Computed values

Within DFT-r2SCAN, Zr_Sc–N_O in bixbyite scandium sesquioxide (charge 0, on the Sc site with 6 O at 2.08 to 2.16 Å) (remark: such values missed their lab check, which had only other elements) is found to have an initial-state E_B(defective) − E_B(pristine) for Sc 2p, averaged over 2 atoms 2.5 Å from the defect center of -0.27 eV, an initial-state Sc 2p BE shift vs. pristine bulk (one atom, 2.8 Å from defect center) of -0.32 eV and an initial-state Sc 2p BE shift vs. pristine bulk (one atom, 3.3 Å from defect center) of 0.06 eV.